Simulation summary

formula; symmetry; system; method; remark; ⁴⁷Ti Fermi contact term a_iso [MHz]; ⁴⁷Ti anisotropic hyperfine coupling b (A∥ = a + 2b) [MHz]
rutile titanium(IV) oxide; #136; Zn_Ti, charge -1, spin 1/2, about Cs symmetry, nucleus: Ti with 6 O at 1.83 to 2.09 Å, 2.09 Å from the atom with the most spin; r²SCAN on HSE06 geometries; "this charge is never the stable one; in a test radical the isotropic part was over 25% off the all-electron value"; 4.63; -0.23